DFT results

One CO molecule in PSG with a 1:8 P:Si atomic ratio (modeled as Si32P4O74) (lowest-energy solute site in one amorphous cell, centred 2.76 Å from the nearest atom of the solute-free host, minimum solute–host separation r(C–O) = 2.68 Å) was studied in r2SCAN on r2SCAN+rVV10 geometries (remark: not checked against measurements; the glass is a bond-switching model), where its dissolution energy (referenced to the free gas, negative if favorable) equals -0.02 eV.
Within PBEsol on r2SCAN geometries, Co at an interstitial site in vanadium nitride (VN) (space group #187) (remark: not checked against measurements) is found to have a solution energy of Co relative to bulk Co of 7.21 eV.
Within PBEsol on r2SCAN geometries, an added Ru atom in a-Ta2O5 (total charge +2, EF halfway between the band edges, sample mean over cells with the metal at each cell's lowest-energy site) (remark: not checked against measurements; a learned potential made the glass) is found to have a solution energy referenced to bulk Ru of 1.43 eV and a dissolution energy with respect to a free Ru atom of -6.34 eV.
Within r2SCAN+rVV10, one Xe atom in amorphous Si42C10O64 cell representing H-free SiOC with 9 at.% C (lowest-energy solute site in one amorphous cell, centred 3.55 Å from the nearest atom of the solute-free host, minimum solute–host separation r(Xe–O) = 3.56 Å) (remark: not checked against measurements; the glass is a bond-switching model) is found to have a dissolution energy (referenced to the free gas, negative if favorable) of -0.42 eV and a vibrational zero-point contribution to the solution energy E_sol of 0.00 eV.